r2SCAN meta-GGA predicts that the (112) surface of BaLa2MnS5 (I4/mcm) (ending in half a plane of Mn2S2 over S) has an outward relaxation of surface S atoms relative to the slab center of -0.28 Å and an outward relaxation of surface Mn atoms relative to the slab center of -0.32 Å.
r2SCAN meta-GGA gives a (131)-oriented surface of LaCuGe2 (Cmcm) (outermost layer Cu, subsurface Ge) an outward relaxation of surface Cu atoms relative to the slab center of -0.46 Å.
r2SCAN meta-GGA gives the (111) surface of CaSn3 (Pm-3m) (ending in CaSn3 over CaSn3) an outward relaxation of surface Ca atoms relative to the slab center of -0.05 Å and an outward relaxation of surface Sn atoms relative to the slab center of -0.06 Å.
r2SCAN+rVV10 predicts that the (001) surface of SrAu2F12 (P-4m2) (ending in F over AuF4) has an outward relaxation of surface F atoms relative to the slab center of 0.00 Å.
r2SCAN meta-GGA gives a (100)-oriented surface of L21 Pd2HfIn (outermost layer half a plane of Pd, subsurface HfIn) an outward relaxation of surface Pd atoms relative to the slab center of -0.15 Å.
r2SCAN+U gives a (001)-oriented surface of UV3O10 (P-1) (outermost layer O, subsurface O) an outward relaxation of surface O atoms relative to the slab center of 0.06 Å.
r2SCAN meta-GGA predicts that a (100)-oriented surface of Co3Ga (Pmmn) (outermost layer Co3Ga, subsurface Co3Ga) has an outward relaxation of surface Co atoms relative to the slab center of -0.08 Å and an outward relaxation of surface Ga atoms relative to the slab center of 0.27 Å.
r2SCAN meta-GGA predicts that a (0001)-oriented surface of AlB2-type manganese diboride (outermost layer half a plane of Mn, subsurface 2 B) has an outward relaxation of surface Mn atoms relative to the slab center of -0.28 Å.
r2SCAN meta-GGA predicts that a (10-1)-oriented surface of lanthanum zinc pentaborate (P2_1/c) (outermost layer O, subsurface O, B (out of BO2), 2 O (out of BO2), O, B, BO, Zn, B and LaO3) has an outward relaxation of surface O atoms relative to the slab center of -1.01 Å.
r2SCAN meta-GGA gives a (110)-oriented surface of Zn4B6O12Te (I-43m) (outermost layer half a plane of B, subsurface 2 O) an outward relaxation of surface B atoms relative to the slab center of -0.07 Å.
r2SCAN meta-GGA gives a (100)-oriented surface of Cu3Au-type ZrIr3 (outermost layer half a plane of Ir, subsurface ZrIr) an outward relaxation of surface Ir atoms relative to the slab center of -0.25 Å.
r2SCAN meta-GGA predicts that the (011) surface of La2Ru2Ga3 (P-1) (ending in LaGa over Ru) has an outward relaxation of surface La atoms relative to the slab center of -0.06 Å and an outward relaxation of surface Ga atoms relative to the slab center of 0.02 Å.
r2SCAN meta-GGA gives a (103)-oriented surface of LaAu2Si2 (I4/mmm) (outermost layer Au, subsurface Si) an outward relaxation of surface Au atoms relative to the slab center of -0.30 Å.
r2SCAN+rVV10 gives a (100)-oriented surface of KC6HO4Cl2·2H2O (P2_1/c) (outermost layer half a plane of H, subsurface O) an outward relaxation of surface H atoms relative to the slab center of -0.23 Å.
r2SCAN+rVV10 gives a (10-13)-oriented surface of Ba3OS2 (P-3m1) (outermost layer half a plane of O, subsurface Ba) an outward relaxation of surface O atoms relative to the slab center of -0.51 Å.
r2SCAN meta-GGA gives the (011) surface of Na4SnO4 (P-1) (ending in Na over NaO) an outward relaxation of surface Na atoms relative to the slab center of -0.06 Å.